Simulation summary

O vacancy with extra NH, near the a-SiO2/a-InGaZnO4 interface, at a depth of 6.4 Å in amorphous InGaZnO4 from interface 1 by hybrid DFT (HSE06) (remark: one site in one model; a metastable level; the glass itself may hold the carrier; this method missed its lab check) → (+1/0) charge transition level above the a-InGaZnO4 VBM 0.99 eV
Fe on Ga's site near the interface of amorphous Al2O3 on amorphous InGaZnO4, 2.3 Å into the amorphous InGaZnO4 from interface 1 by TASK (remark: one site in one model; the glass itself may hold the carrier; the same calculation in HSE06 missed its lab check) → (+1/0) charge transition level above the a-InGaZnO4 VBM 0.51 eV